{"formula": "reaction Ti(CH3CH(CH3)O)* → Ti(CH3C(CH3)O)* + H* on Si-terminated C54-TiSi2(111)", "xc": "r2SCAN+rVV10//rev-vdW-DF2", "remark": "the same calculation in rev-vdW-DF2 missed its lab check; the barrier may be too low, as DFT didn't follow the whole path; the saddle is mainly another motion than the bond's breaking", "activation barrier from the adsorbed reactant [eV]": 1.17}
{"formula": "CH₂NH₂(a) → CH₂NH(a) + H(a) on the Mo(110) facet", "xc": "r2SCAN+rVV10//rev-vdW-DF2", "remark": "the same calculation in rev-vdW-DF2 missed its lab check", "activation barrier from the adsorbed reactant [eV]": 0.91}
{"formula": "elementary step W(C₂H₅)* + * → W* + C₂H₅* on W(110)", "xc": "optB88-vdW//rev-vdW-DF2", "remark": "the same calculation in rev-vdW-DF2 missed its lab check", "activation barrier from the adsorbed reactant [eV]": 0.33}
{"formula": "elementary step Ta(NH₂)Cl₄* → Ta(NH₂)Cl₃* + Cl* on the N-terminated (101̄1) surface of ε-phase TaN", "xc": "optB88-vdW//rev-vdW-DF2", "remark": "the same calculation in rev-vdW-DF2 missed its lab check; a bond is so stretched that an adsorbate may be little more than its pieces", "activation barrier from the adsorbed reactant [eV]": 0.07}
{"formula": "CHCHCCH(a) → CHCCHC(a) + H(a) on the Ru(101̄1) facet", "xc": "r2SCAN+rVV10//rev-vdW-DF2", "remark": "the same calculation in rev-vdW-DF2 missed its lab check", "activation barrier from the adsorbed reactant [eV]": 0.50}
{"formula": "Co(CH₂CHCH₂)(a) → Co(CH₂CHCH)(a) + H(a) on the Co(0001) facet", "xc": "r2SCAN+rVV10//rev-vdW-DF2", "remark": "the same calculation in rev-vdW-DF2 missed its lab check", "activation barrier from the adsorbed reactant [eV]": 0.66}
{"formula": "Cl atom transfer from adsorbed SiCl₃F to the Si-terminated (112) surface of tetragonal WSi₂, leaving SiCl₂F*", "xc": "r2SCAN+rVV10//rev-vdW-DF2", "remark": "the same calculation in rev-vdW-DF2 missed its lab check; DFT didn't follow the whole path; the saddle is mainly another motion than the bond's breaking", "activation barrier from the adsorbed reactant [eV]": 0.43, "energy of the transition state relative to the gas-phase reactant [eV]": 0.02}
{"formula": "dissociation of Al(Me-amd)I* into Al(Me-amd)* and I* on Al/Sc-terminated Al₃Sc(111)", "case": "Me-amd: N,N'-dimethylacetamidinate", "xc": "rev-vdW-DF2", "remark": "this method missed its lab check", "activation barrier from the adsorbed reactant [eV]": 0.15}
{"formula": "reaction Al(CH3CH(CH2)CH3)(acac)* → Al(CH3CH(CH2)CH3)* + acac* on Al-terminated RuAl(100)", "case": "acac: acetylacetonate", "xc": "RPBE//rev-vdW-DF2", "remark": "DFT didn't follow the whole path", "activation barrier from the adsorbed reactant [eV]": 1.75}
{"formula": "*SiClOH → *OH + *SiCl on the Si-terminated (110) facet of Mo₅Si₃", "xc": "rev-vdW-DF2", "remark": "this method missed its lab check", "activation barrier from the adsorbed reactant [eV]": 0.91}
{"formula": "decomposition of adsorbed Al(N(CH₃)₂)Cl to surface-bound Al(N(CH₃)₂) and an adsorbed chlorine atom on the Al/Ir-terminated (110) surface of IrAl", "xc": "RPBE//rev-vdW-DF2", "activation barrier from the adsorbed reactant [eV]": 0.70}
{"formula": "Ir(211): N₂H₄* → 2 NH₂*", "xc": "RPBE//rev-vdW-DF2", "activation barrier from the adsorbed reactant [eV]": 0.14, "energy of the transition state relative to the gas-phase reactant [eV]": -1.09}
{"formula": "SiI₂OC(CH₃)(CHC(CH₃)(O))* → acac* + SiI₂* on the Si-terminated IrSi(011) surface (b < a < c)", "case": "acac: acetylacetonate", "xc": "optB88-vdW//rev-vdW-DF2", "remark": "the same calculation in rev-vdW-DF2 missed its lab check", "activation barrier from the adsorbed reactant [eV]": 1.16}
{"formula": "reaction Ti(CH3CH(CH3)O)4(NH)* → Ti(CH3CH(CH3)O)3(NH)* + CH3CH(CH3)O* on N/Ti-terminated TiN(100)", "xc": "r2SCAN+rVV10//rev-vdW-DF2", "remark": "the same calculation in rev-vdW-DF2 missed its lab check", "activation barrier from the adsorbed reactant [eV]": 1.09}
{"formula": "splitting of Rh(C₂H₅)F* into RhF* + C₂H₅* on the mixed aluminum/rhodium-terminated RhAl(110) surface", "xc": "r2SCAN+rVV10//rev-vdW-DF2", "remark": "the same calculation in rev-vdW-DF2 missed its lab check; further bonds break past the saddle", "activation barrier from the adsorbed reactant [eV]": 0.91}
{"formula": "SiH₂CH₃_ads → SiHCH₃_ads + H_ads on silicon-terminated NbSi₂(101̄2)", "xc": "RPBE//rev-vdW-DF2", "remark": "further bonds break past the saddle", "activation barrier from the adsorbed reactant [eV]": 0.06}
{"formula": "the reaction SiCl3* → SiCl2* + Cl* on Si-terminated Mo3Si(110)", "xc": "optB88-vdW//rev-vdW-DF2", "remark": "the same calculation in rev-vdW-DF2 missed its lab check", "activation barrier from the adsorbed reactant [eV]": 0.35}
{"formula": "CH₃CH₂CH₃* → CH₃CHCH₃* + H* on Ni/Si-terminated NiSi(111)", "xc": "rev-vdW-DF2", "remark": "this method missed its lab check", "activation barrier from the adsorbed reactant [eV]": 1.11, "energy of the transition state relative to the gas-phase reactant [eV]": 0.77}
{"formula": "the reaction Ni(tmeda)* → Ni* + tmeda* on Al/Ni-terminated NiAl(110)", "case": "tmeda: tetramethylethylenediamine", "xc": "rev-vdW-DF2", "remark": "this method missed its lab check; DFT didn't follow the whole path", "activation barrier from the adsorbed reactant [eV]": 0.96}
{"formula": "reaction Rh(acac)(CO)* → Rh(CO)* + acac* on Si-terminated MnP-type RhSi(011) (axes b < a < c)", "case": "acac: acetylacetonate", "xc": "RPBE//rev-vdW-DF2", "activation barrier from the adsorbed reactant [eV]": 0.88}
{"formula": "CH₃C(CH₂)(CH₃)N_ads → CH₃C(CH₂)CH₃_ads + N_ads on aluminum-terminated Al₃Ta(110)", "xc": "optB88-vdW//rev-vdW-DF2", "remark": "the same calculation in rev-vdW-DF2 missed its lab check", "activation barrier from the adsorbed reactant [eV]": 0.69}
{"formula": "SiH₂CH₂CHCH₂_ads → SiHCH₂CHCH₂_ads + H_ads on silicon-terminated NiSi₂(111)", "xc": "r2SCAN+rVV10//rev-vdW-DF2", "remark": "the same calculation in rev-vdW-DF2 missed its lab check; the saddle is mainly another motion than the bond's breaking", "activation barrier from the adsorbed reactant [eV]": 0.69}
{"formula": "SiHCH₃* → SiCH₃* + H* on Co/Si-terminated CoSi₂(110)", "xc": "optB88-vdW//rev-vdW-DF2", "remark": "the same calculation in rev-vdW-DF2 missed its lab check", "activation barrier from the adsorbed reactant [eV]": 0.15}
{"formula": "Mo(CO)₂* → Mo(CO)* + CO* on hex. MoSi₂(101̄1) (Si-term.)", "xc": "r2SCAN+rVV10//rev-vdW-DF2", "remark": "the same calculation in rev-vdW-DF2 missed its lab check; the surface itself rearranges; only an estimate, as no saddle converged", "activation barrier from the adsorbed reactant [eV]": 0.83}
{"formula": "reaction cyclo[C(CH3)CH2CH2CHCH]* → MeCpH* + H* on Rh(211)", "case": "MeCpH: 1-methylcyclopentadiene", "xc": "optB88-vdW//rev-vdW-DF2", "remark": "the same calculation in rev-vdW-DF2 missed its lab check", "activation barrier from the adsorbed reactant [eV]": 0.28}
{"formula": "SiHOCH₃_ads → SiOCH₃_ads + H_ads on silicon-terminated TaSi₂(101̄2)", "xc": "RPBE//rev-vdW-DF2", "remark": "the surface itself rearranges", "activation barrier from the adsorbed reactant [eV]": 0.04}
{"formula": "CH₂CHCC* → CHCHCC* + H* on Al/Co-terminated CoAl(110)", "xc": "RPBE//rev-vdW-DF2", "activation barrier from the adsorbed reactant [eV]": 0.23}
{"formula": "Cl atom transfer from adsorbed AlCl₃ to the Al-terminated Al₃Ti(110) surface, leaving AlCl₂*", "xc": "optB88-vdW//rev-vdW-DF2", "remark": "the same calculation in rev-vdW-DF2 missed its lab check", "activation barrier from the adsorbed reactant [eV]": 0.26, "energy of the transition state relative to the gas-phase reactant [eV]": -1.79}